Computed values

Calculations on trigonal CdZnO2 (space group P3m1, trigonal) with DFT-PBEsol yield a lattice constant a of 3.373 angstrom, a c-axis length of 5.631 angstrom, a theoretical density of 6.279 g/cm^3, a mean NN distance of 2.016 angstrom and a shortest interatomic contact of 1.938 angstrom.

Calculations on the (10-10) facet of wurtzite ZnS (space group P63mc, hexagonal) (9.8 Å film) with DFT-PBEsol yield a mean NN distance of 2.265 angstrom, a film thickness t from the outermost nuclear positions of 7.998 angstrom and a shortest interatomic contact of 2.199 angstrom.

Calculations on the Sb_{Si} defect in monoclinic Al2GeSiO7 (space group Cm, monoclinic) (1 in 4) with DFT-PBEsol yield a substitutional energy of 6.92 eV.

With DFT-PBEsol, we obtain for alpha-Cr2O3 a lattice constant a of 4.848 angstrom and a c-axis length of 13.74 angstrom. Experimentally, it has a = 4.96, c = 13.59 Å (corundum).